DFT results

[PET-OMAD-S (machine-learned potential)] La4PN3 (space group Pm-3m): compression modulus = 141 GPa
[DFT (PBEsol)] NaO2 (space group Pnnm), (010) surface, 5.6 Å film: WF = 4.83 eV
[DFT (PBEsol)] In2AlN3 (space group Cmc21), neutral vacant indium site (site 2 of 2), periodic cell with 24 atoms (remark: doubtful): maximum site-projected spin moment = 0.501 μ_B
[r2SCAN+SOC] TiW2B6 (space group R-3m): DOS near E_F (about ±0.4 eV) = 0.365 states/eV per atom
[DFT (PBEsol)] Mo4S3Te5, freestanding sheet (remark: doubtful): WF = 5.01 eV
[HSE06@PBE] (11-20)-oriented CdPbSTe surface (space group R3m), 6.3 Å slab: calculated bandgap = 2.50 eV
[DFT (PBEsol)] SiGe3 (space group P-4m2): Debye temperature from elastic constants = 395.4 K
[r2SCAN+SOC] WMoSi4 (space group Imma), (110) surface, 7.8 Å film: DOS near E_F (about ±0.2 eV) = 0.398 states/eV per atom
[DFT (r2SCAN)] AlB2-type yttrium diboride, carbon substituting for boron, 1-in-16 replacement: cell length a = 3.269 Å, c = 3.871 Å, average distance from the dopant site to its 3 nearest neighbors = 1.869 Å, change in cell volume per atom = -1.661 %
[DFT-LDA] InGaSTe (space group Pmn21): calculated minimum direct band gap = 0.959 eV
[SevenNet-l3i5 (machine-learned potential)] ZnHgTe2 (space group R3m), (11-20) surface, 6.8 Å film: specific surface energy = 0.14 J/m²
[DFT (PBEsol)] (100)-oriented Ga3AsSb2 surface (space group Imm2), 8.4 Å slab: specific surface energy = 0.57 J/m²
[DFT (PBEsol)] Li2TaNbO6 (space group R3), neutral vacant lithium site (site 1 of 2), periodic cell with 40 atoms: cell spin magnetic moment = 1 μ_B, maximum site-projected spin moment = 0.081 μ_B
[PBE+D3] (10-10)-oriented stage-1 LiC6 surface, 14.9 Å slab: DOS near E_F (about ±0.2 eV) = 0.248 states/eV per atom
[LAK] ZrTa2C3 (space group C2/m): DOS near E_F (about ±0.4 eV) = 0.268 states/eV per atom
[DFT (r2SCAN)] TiW3C2N2 (space group P3m1), phosphorus substituting for carbon (next to 6 W), 1-in-8 replacement: DOS near E_F (about ±0.4 eV) = 0.339 states/eV per atom
[PET-OMat-S (machine-learned potential)] (010)-oriented Y3Ru surface (space group Pnma), 9.1 Å slab: specific surface energy = 0.76 J/m²
[rev-vdW-DF2] 3R-moly disulfide (space group R3m), freestanding sheet, 2-layer-thick film: calculated bandgap = 1.19 eV
[DFT-LDA] (010)-oriented monoclinic KO3Cl surface (space group P21/m), 16.8 Å slab: IP = 6.97 eV
[DFT-LDA] WTe2 (space group Pmn21) (remark: doubtful: it includes the strain energy of another functional's geometry): enthalpy of formation = -0.11 eV atom⁻¹ [measured: formation enthalpy = -38 kJ/mol (single crystal, 298.15 K, fluorine combustion calorimetry)]
[revPBE] SrTiO3 (space group R3m): calculated largest E_g near the Fermi energy = 2.179 eV, calculated HOMO-LUMO gap = 2.179 eV [measured: SrTiO3 (Pm-3m): band gap = 3.2 eV (298 K)]
[DFT (PBEsol)] GaAlNP (space group P3m1), (11-20) surface, 7.0 Å film: IP = 5.35 eV
[DFT (PBE)] (110)-oriented Mn3Zn2Al surface (space group P4/mmm), 5.8 Å slab: specific surface energy = 1.64 J/m²
[DFT-LDA] (001)-oriented tritantalum pentanitride surface (space group Cmcm), 5.1 Å slab: calculated minimum direct band gap = 0.699 eV